Simulation summary

Sr2Cu4GeAs3 in No. 115, neutral Sr vacancy (V_Sr), vs. pure elements, 30 atoms/cell | PBEsol | energy of formation: 3.66 eV
ScGeNbO6 in No. 102, neutral Ge vacancy (V_Ge), vs. pure elements, 36 atoms/cell | PBEsol (remark: doubtful: the cell isn't fully relaxed) | energy of formation: 11.02 eV
In4Ga4As3Sb5 in P1, neutral Sb-on-Ga antisite (site 4 of 4), 32-atom cell, from the pure elements | HSE06 (remark: doubtful: it includes the strain energy of another functional's geometry) | energy of formation: 1.97 eV
AcOCl in No. 129, neutral Cl vacancy (V_Cl), vs. pure elements, 24 atoms/cell | PBEsol | energy of formation: 4.42 eV
In3Ga4As7 in No. 146, neutral As antisite on the In site (As_In), vs. pure elements, 28 atoms/cell | PET-OMat-S+D3(BJ) (machine-learned potential) | energy of formation: 1.60 eV
Cs3Au2I in P4/mmm, neutral Cs vacancy (next to 4 Au, 6 Cs and 4 I), 24-atom cell, from the pure elements | r²SCAN (remark: doubtful: the cell, or its vacuum, may be too small for this result) | energy of formation: 2.85 eV
La8Si5As in No. 82, neutral Si vacancy (V_Si) (site 1 of 2), vs. pure elements, 28 atoms/cell | r²SCAN | energy of formation: 2.34 eV
BaLa2O4 in No. 63, neutral interstitial Ba (Ba_i), vs. pure elements, 28 atoms/cell | r²SCAN | energy of formation: 5.23 eV
CaMo2Ge2C in No. 123, neutral Ca antisite on the Mo site (Ca_Mo), vs. pure elements, 24 atoms/cell | LDA (remark: doubtful: it includes the strain energy of another functional's geometry) | energy of formation: 1.28 eV
monoclinic BaCO3, neutral C vacancy (V_C), vs. pure elements, 40 atoms/cell | vdW-DF2 (remark: doubtful: it includes the strain energy of another functional's geometry) | energy of formation: 6.09 eV
Ti2Pt9Ge in No. 123, neutral Pt vacancy (V_Pt) (site 3 of 4), vs. pure elements, 24 atoms/cell | LDA (remark: doubtful: it includes the strain energy of another functional's geometry) | energy of formation: 2.34 eV
TaNbSi3C5 in No. 156, neutral Li in an interstitial position (Li_i), vs. pure elements, 40 atoms/cell | r2SCAN+rVV10 | energy of formation: 0.67 eV
VRu2Zn in No. 225, neutral Zn antisite on the vanadium site (Zn_V), vs. pure elements, 32 atoms/cell | PBEsol | energy of formation: 1.27 eV
Ti5MnIr6 in Immm, neutral Ir vacancy (13-fold site), 24-atom cell, from the pure elements | SevenNet-l3i5 (machine-learned potential) | energy of formation: 2.45 eV
TaNbMoMn in No. 216, neutral Mn antisite on the Mo site (Mn_Mo), vs. pure elements, 32 atoms/cell | LDA (remark: doubtful: it includes the strain energy of another functional's geometry) | energy of formation: 0.19 eV
HfNbCN in No. 156, neutral Nb vacancy (V_Nb) (next to 3 C and 3 N), vs. pure elements, 32 atoms/cell | MACE-MPA-0 (machine-learned potential) | energy of formation: 3.30 eV
Co2As2O7 in No. 1, neutral As vacancy (V_As) (site 1 of 2), vs. pure elements, 33 atoms/cell | r²SCAN (remark: not the ground state; doubtful: it includes the strain energy of another functional's geometry) | energy of formation: 6.33 eV
Hf2Zr2TiN5 in No. 107, neutral Zr antisite on the Hf site (Zr_Hf) (site 1 of 2), vs. pure elements, 50 atoms/cell | r²SCAN | energy of formation: -0.15 eV
Ti6V7 in No. 166, neutral Ti vacancy (Vac_Ti) (14-fold site), supercell of 52 atoms, under vanadium-rich conditions | r2SCAN+D3(BJ) | energy of formation: 2.39 eV
In6P2As3Sb in P1, neutral In vacancy (site 6 of 6), 24-atom cell, from the pure elements | PET-OMat-S (machine-learned potential) | energy of formation: 3.06 eV
Sr2Ir2CuSi3 in No. 38, neutral Cu antisite on the Si site (Cu_Si) (next to 4 Ir and 1 Si), vs. pure elements, 32 atoms/cell | r²SCAN | energy of formation: 2.02 eV
hexagonal LaH3O3, neutral interstitial O (O_i), vs. pure elements, 28 atoms/cell | r²SCAN | energy of formation: 0.69 eV
TaPd6Te in No. 123, neutral Pd vacancy (V_Pd) (next to 8 Pd and 4 Te), vs. pure elements, 32 atoms/cell | HSE06 (remark: doubtful: it includes the strain energy of another functional's geometry) | energy of formation: 0.80 eV
ordered Sr0.25Ca0.75Zn2 in No. 8, neutral Zn vacancy (V_Zn) (site 2 of 4), vs. pure elements, 36 atoms/cell | PBEsol | energy of formation: 1.22 eV
YIrPtSi2 in P4/nmm, neutral Pt-on-Ir antisite, 40-atom cell, from the pure elements | r²SCAN | energy of formation: 0.19 eV
Hf2TiTe6, neutral Ti antisite on the Te site (Ti_Te) (next to 3 Hf) in a sheet, vs. pure elements, 27 atoms/cell | r²SCAN | energy of formation: 4.04 eV
Sc2NO in R-3m, neutral B interstitial, 28-atom cell, from the pure elements | mBEEF (remark: doubtful: it includes the strain energy of another functional's geometry) | energy of formation: 3.62 eV
HfTa2Nb5N8 in No. 1, neutral N vacancy (V_N) (site 7 of 8), vs. pure elements, 32 atoms/cell | HSE06 (remark: doubtful: it includes the strain energy of another functional's geometry) | energy of formation: 3.22 eV
CsNa2P in Pmmn, neutral P vacancy, 32-atom cell, from the pure elements | PET-MAD-S 1.6 (machine-learned potential) | energy of formation: 2.67 eV
Ga2AlP3 in No. 8, neutral P vacancy (V_P) (site 4 of 6), vs. pure elements, 36 atoms/cell | HSE06 (remark: doubtful: it includes the strain energy of another functional's geometry) | energy of formation: 4.33 eV
Mg2SnZnO4 in No. 6, neutral O vacancy (V_O) (next to 1 Mg, 2 Sn and 1 Zn), vs. pure elements, 32 atoms/cell | r2SCAN+rVV10 | energy of formation: 4.25 eV
Sc5ZrIn4 in No. 123, neutral Sc vacancy (V_Sc) (site 2 of 3), vs. pure elements, 40 atoms/cell | r2SCAN+D3(BJ) | energy of formation: 1.47 eV